* isolated Ir atom on free-standing monolayer 1H-MoS2 containing a tilt grain boundary of misorientation angle 21.8° made of 5- and 7-membered rings with S-S homoelemental bonds: rev-vdW-DF2 on r2SCAN+rVV10 geometries (remark: not checked against measurements; the path didn't fully converge; assumes that the spin changes freely; leaving the opening costs more) barrier to pass through the sheet from its deepest site 1.91 eV
* solid Zr(C5Me5)(C7H15N2)(Me)2 (C7H15N2 has SMILES CCN=C[N-]C(C)(C)C), molecular crystal, space group P21/c, 4 formula units per primitive cell, an ordered model of a disordered crystal: rev-vdW-DF2 (remark: this method missed its lab check on differences between like compounds; this functional's sublimation energies depend on the pseudopotentials) static sublimation energy (no vibrations) 132.2 kJ/mol, sublimation enthalpy at 298 K (estimated as the static energy minus 2RT) 127.3 kJ/mol, energy to separate the crystal into unrelaxed molecules 137.9 kJ/mol, energy change of a free molecule on relaxing from its shape in the crystal -5.6 kJ/mol